DFT results

Task: estimate the r²SCAN+rVV10 result for Bi3SnS6 (P2_1/m, No. 11).
Answer: exfoliation energy 44.5 meV/Å², exfoliation energy 103 meV/atom, exfoliation energy without relaxing the layer 78.1 meV/Å², layer states at Fermi level 0.25 per eV per atom and layer band overlap 0.51 eV

Q: What does r²SCAN+rVV10 give for C14H20Cl2N2Na2O7S2 (C2)?
A: The exfoliation energy is 12.5 meV/Å², the exfoliation energy is 9 meV/atom, the layer ionisation energy is 5.26 eV and the layer electron affinity is 1.48 eV.

Task: estimate the r²SCAN+rVV10 result for SnSeS (Pmn2_1, No. 31).
Answer: exfoliation energy 16.4 meV/Å², exfoliation energy 66 meV/atom and layer ionisation energy 6.49 eV

Task: estimate the r²SCAN+rVV10 result for Fe2VTe3 (P2_1/m, No. 11).
Answer: exfoliation energy 19.9 meV/Å², exfoliation energy 71 meV/atom, layer work function 4.65 eV, layer thickness between outermost nuclei 3.73 Å and layer spacing in the crystal 6.85 Å

Task: estimate the r²SCAN+rVV10 result for WS2 (P6_3/mmc, No. 194).
Answer: exfoliation energy 22.6 meV/Å², exfoliation energy 65 meV/atom, layer ionisation energy 5.96 eV and layer electron affinity 3.99 eV

Task: estimate the r²SCAN+rVV10 result for TlSbO2 (C2/c, No. 15).
Answer: exfoliation energy 20.6 meV/Å², exfoliation energy 80 meV/atom and layer ionisation energy 5.38 eV

Task: estimate the r²SCAN+rVV10 result for Hg3(BO3)2 (R-3c, No. 167).
Answer: exfoliation energy 33.8 meV/Å², exfoliation energy 215 meV/atom and layer ionisation energy 6.75 eV

Q: What does r²SCAN+rVV10 give for TaS2BrCl (P-1, No. 2)?
A: The exfoliation energy is 15.0 meV/Å², the exfoliation energy is 54 meV/atom and the layer ionisation energy is 5.62 eV.

Q: What does r²SCAN+rVV10 give for C12H8N4Nd2O14 (C2/c, No. 15) (remark: 4f levels left out)?
A: The exfoliation energy is 42.0 meV/Å², the exfoliation energy is 47 meV/atom, the exfoliation energy without relaxing the layer is 54.2 meV/Å² and the layer ionisation energy is 6.49 eV.

Q: What does r²SCAN+rVV10 give for YSI (Pmmn, No. 59)?
A: The exfoliation energy is 11.6 meV/Å², the exfoliation energy is 43 meV/atom, the layer ionisation energy is 6.94 eV and the layer electron affinity is 3.73 eV.

Q: What does r²SCAN+rVV10 give for CrSeBr (P3m1)?
A: The exfoliation energy is 17.1 meV/Å², the exfoliation energy is 64 meV/atom, the layer step in vacuum level is 0.79 eV and the layer net moment is 3 μB per formula unit.

Q: What does r²SCAN+rVV10 give for Ti2Se2S (R-3m, No. 166)?
A: The exfoliation energy is 24.4 meV/Å², the exfoliation energy is 52 meV/atom, the layer states at Fermi level is 0.46 per eV per atom, the layer work function is 5.31 eV and the layer thickness between outermost nuclei is 5.85 Å.

Q: What does r²SCAN+rVV10 give for CuTe2Cl (P21/c)?
A: The exfoliation energy is 21.3 meV/Å², the exfoliation energy is 108 meV/atom and the layer ionisation energy is 5.21 eV.

Task: estimate the r²SCAN+rVV10 result for SnGe2As3 (C2/m).
Answer: exfoliation energy 19.3 meV/Å², exfoliation energy 70 meV/atom and layer ionisation energy 5.41 eV

Q: What does r²SCAN+rVV10 give for Li2PuBr6 (P-31m, No. 162)?
A: The exfoliation energy is 11.6 meV/Å², the exfoliation energy is 52 meV/atom and the layer ionisation energy is 7.32 eV.

Task: estimate the r²SCAN+U+rVV10 result for MnSnI4 (C2/m, No. 12).
Answer: exfoliation energy 12.0 meV/Å², exfoliation energy 65 meV/atom and exfoliation energy from a better stacking 12.2 meV/Å²